Simulation summary

Within PBEsol+DMFT, FePd4 (I4/m) is found to have a largest lasting moment of a d shell in the paramagnet of 3.016 μB and a largest instantaneous moment of a d shell of 3.119 μB.

Within DFT (PBEsol), CoNi (#166) is found to have an energy of formation of 0.0 eV per atom.